formula	functional	remark	result
isolated Li atom on substrate-free 1T-PtSe₂ single layer with a cross-layer Se vacancy pair on nearest-neighbour top and bottom sites	r2SCAN+rVV10	this method missed its lab check; may not be converged	energy of the transition state for crossing the sheet, with the free atom as zero -2.11 eV; energy at the through-sheet saddle point with respect to bulk lithium -0.49 eV; ETS for penetration vs. adatom on the pristine sheet -0.02 eV
individual Cu ad-atom on Cu(111) whose topmost layer has one in four atoms replaced by Ta	DFT (PBEsol)	not checked against measurements; the added element's arrangement is assumed	adatom migration barrier for hopping in the most favorable direction 0.322 eV; Ea for exchange with a surface atom 0.449 eV